r2SCAN+rVV10 run on MgCoS2 in Pmn21 finished: largest atomic moment = 2.16 μB, magnetisation = 0.00 T
r²SCAN run on ZrCo2Ag in P4/nmm (remark: the magnetic order is undecided) finished: largest atomic moment = 1.96 μB, magnetisation = 0.00 T, size of the spin polarisation at Fermi level = 0.00 %, lead of parallel spins over the best other order = -2 meV per magnetic atom